Computed values

rev-vdW-DF2 run on the reaction Al(N(CH3)2)3* → Al(N(CH3)2)2* + N(CH3)2* on Al-terminated RuAl(100) precovered with 2.5 (Cp) per nm², 1.61 nm² cell finished: d(Al–N) at the transition state for the bond being cleaved = 2.80 angstrom, magnitude of the imaginary vibrational wavenumber at the saddle point, slab kept rigid = 64 cm⁻¹, net adsorbate charge at the transition state from Bader analysis = -0.13 e, zero-point vibrational energy correction to the forward reaction barrier = -0.10 eV